At the hybrid DFT (HSE06) level, a complex of Al replacing Hf and Al replacing Hf in monoclinic HfO2 (space group P21/c) (spin-polarized, total moment 1 μB at charge state +1 and 0 μB at charge state 0) (remark: the same atoms are lower as another defect; from an extrapolated curve; such values missed their lab check) shows a relaxation energy (charge +1, from the geometry of charge 0) of 1.29 eV and a Huang Rhys factor (charge +1, from the geometry of charge 0) of 39.
According to detailed balance with unit sticking on optB88-vdW//rev-vdW-DF2, CH2CO on (010)-oriented NiSi with a mixed Ni/Si terminating layer (crystal axes chosen so that b < a < c) (remark: the same calculation in rev-vdW-DF2 missed its lab check on binding energies) has a log10 of the desorption rate constant in s⁻¹ (200 °C) of -7.7, a log10 of the desorption rate constant in s⁻¹ (300 °C) of -3.2 and a log10 of the desorption rate constant in s⁻¹ (400 °C) of 0.0.
According to HISS, a Fe interstitial in GaN (spin-polarized, total moment 4 μB at charge state +2 and 3 μB at charge state +1) (remark: this method missed its lab check) has a transition level above valence band (+2/+1) of 2.14 eV and a transition level below conduction band (+2/+1) of 1.92 eV.
At the RPBE level, GB diffusion of W in the Σ5 (210)[001] symmetric tilt GB of fcc Rh (remark: the same calculation in r2SCAN missed its lab check) shows an activation energy including any defect formation (along [001]) of 2.02 eV, an activation energy including any defect formation (along [1-20]) of 2.40 eV, an activation energy in the easiest direction minus the bulk's of -1.88 eV and an activation energy in the easiest direction minus the bulk's, plus the segregation energy of -1.94 eV.
According to r2SCAN+rVV10, tetragonal (P42/nmc) ZrO2 with Al on 12.5% of the cation sites and compensating vacancies on 3.12% of the O sites, with the dopants filling adjacent cation planes in turn, normal to the polar phase's c axis (stress-free, Zr28Al4O62 cell) (remark: this method missed its lab check; the polar phase is strongly distorted) has an energy relative to the polar Pca21 phase of -18.7 meV per formula unit.
According to r2SCAN with HSE06 band edges, Ni replacing Mg in cubic Zn3MgSe4 (space group P-43m) (ordered phase of the alloy, optimal growth conditions for incorporation, chemical potentials of -0.33 eV (Ni) and -2.55 eV (Mg) relative to their elemental references) (remark: not checked against measurements) has a formation energy with Fermi level at valence band top (charge +1) of -0.07 eV, a formation energy with Fermi level at valence band top (charge 0) of 0.42 eV, a formation energy with Fermi level at valence band top (charge -1) of 2.46 eV, a formation energy with Fermi level at valence band top (charge -2) of 5.87 eV and a formation energy with Fermi level in mid gap of 0.42 eV.
At the HSE06-D3(BJ)//r2SCAN+rVV10 level, the etch step (*N)2(*NH)Si(NH2) + HCl(g) → (*N)2(*NH)SiCl + NH3(g) (HCl replacing NH2) on NH2/NH-terminated β-Si3N4(0001) (6.0 and 6.0 nm⁻², respectively) (1.50 nm² slab cell) (remark: r2SCAN+rVV10 missed its lab check on barriers; a higher saddle may lie on the way; the saddle covers only a later part of the step) shows an activation barrier (from the adsorbed state) of 1.92 eV, a transition-state energy (relative to the separated reactants) of 0.84 eV and an overall barrier (largest rise from any state to a later one, desorption included) of 1.92 eV.
According to harmonic transition-state theory on optB88-vdW//rev-vdW-DF2, SiCl4* ⟶ SiCl3* + Cl* on a 10.2 nm⁻² P-precovered, Si-terminated IrSi(011) surface (b < a < c) (slab cell with a surface area of 1.57 nm²) (remark: the same calculation in rev-vdW-DF2 missed its lab check on clean surfaces' barriers; the surface itself rearranges; the layer rearranges into a higher form than its reference, and a lower one may exist; an adsorbed state may be short-lived; DFT didn't follow the whole path) has a log10 of the backward rate constant in s⁻¹ (300 °C, per site at unit coverages) of 7.8.
According to hybrid DFT (HSE06), Ni on Si's site near the interface of pseudomorphic Si0.75Ge0.25 on Si(001) (1.9 Å into the Si from interface 1, at a site bonded to 4 Si) (remark: one site in one model) has a net spin moment (charge state -1) of 1 μB, a length of the Ni atom's shortest bond, to Si (charge state -1) of 2.222 Å, an intrinsic atomic orbital (IAO) charge of the Ni atom (charge state -1) of 0.47 e and a largest Hirshfeld spin of one atom, on Ni (charge state -1) of 0.59 μB.
According to r2SCAN with semicore states, an O atom (bonded to 2 In, 1 Ga and 1 Zn at 1.94 to 2.38 Å) in amorphous InGaZnO_x (In/Ga/Zn molar ratio 1/2/1) (pristine structure from quench run 7) (remark: such values missed their lab check; a learned potential made the glass) has a quadrupole coupling C_Q of ¹⁷O of -1.81 MHz.
According to r2SCAN+rVV10, the reaction Si-OH + H2S → Si-SH + H2O of one molecule with one Si-OH bond in Si36O75H6 model of amorphous SiO2 with a 1:6 OH-to-Si ratio (at one 1.61 Å bond picked for a low transition state, with the attacked Si bonded to 4 O, and the leaving O to 1 H and 1 Si at an angle of 119° to the bond, at the transition state) (remark: the glass is a bond-switching model; the highest of 2 saddles) has a Bader charge of the attacked Si of 3.19 e, a Bader charge of the leaving O of -1.42 e, a Bader charge of the molecule's S of -0.49 e and a Bader charge of the transferred H of 0.58 e.
According to optB88-vdW//rev-vdW-DF2, the reaction HI* → H* + I* on Ru(0001) precovered with 0.6 cymene per nm² (1.59 nm² cell, cymene: p-cymene) (remark: the same calculation in rev-vdW-DF2 missed its lab check on clean surfaces' barriers; the path may rise further; any barrier to entering the layer is left out; only an estimate, as no saddle converged) has an energy of the transition state relative to the gas-phase reactant of -0.61 eV.